Mo (110), bare, reaction Hf(NMe2)4 → Hf(NMe2)3* + NMe2* (Hf(NMe2)4 = tetrakis(dimethylamido)hafnium) at a full inhibitor layer of pyridine (bound by pyridine → C5H4N* + ½ H2; 4.6 per nm²), less one molecule per cell,, 1.54 nm² of surface per supercell / r²SCAN+rVV10 / Bader charge on the reacting Mo atom in the transition state 0.57 e / Bader charge on the reacting Hf atom in the transition state 2.39 e / Bader charge on the reacting N atom in the transition state -1.19 e